Computed values

W on the Al sublattice at the Σ7 (321)[-111] symmetric tilt GB of CsCl-ordered NiAl, substituting for Al 2.1 Å from the boundary plane, one solute atom per 0.92 nm² by r2SCAN (remark: not checked against measurements) → segregation energy from a substitutional site in bulk NiAl (negative if bound) -0.11 eV
Mn substituting for Al at the coincidence interface of NiAl(110) with two sheets of graphene, one solute atom per 1.04 nm², matched at 9:20 surface cells, rotated by 30°, graphene strained by 0.8% and -1.2% by rev-vdW-DF2 (remark: not checked against measurements; an idealized interface, with no sites tried inside the graphene) → segregation energy from a substitutional site in bulk NiAl (negative if bound) (most stable site) 0.00 eV